DFT results

r²SCAN+rVV10 predicts that a surface Si atom (bonded to 3 Si and 4 Ti, and to C of the adsorbate; 0.1 Å above the adsorbate-free surface's top heavy atom) beside intact adsorbed acetone on clean C54 TiSi₂(001) surface (coverage 0.64 × 10¹⁴ cm⁻²) (remark: the thin slab distorts; the surface is metastable, as it has a lower form) has a minimum Si–Si bond length of 2.53 Å, a d_max(Si–Si) of 2.59 Å, a shortest Si-Ti bond distance of 2.64 Å, a longest Si–Ti bond length of 2.95 Å and a bond length between surface Si and adsorbate C of 2.00 Å.